With HSE06 ΔSCF on r2SCAN+rVV10 geometries, we obtain for an N atom (in C10H29N4Ta; bonded to H, 2 C and Ta; donating an H bond to O; one of 2 alike) of reacted Ta(NtBu)(NMe2)3 (turned into C10H29N4Ta (with H2 from the slab, on O)) on α-cristobalite SiO2(101) slab with single (Q3) silanols at a coverage of 4.9 nm⁻² (θ = 0.61 nm⁻²) (remark: not checked against measurements; other products may be lower) a core-level N 1s binding-energy shift (relative to N bonded to 2 C and Ta in gaseous Ta(NtBu)(NMe2)3) of 2.38 eV.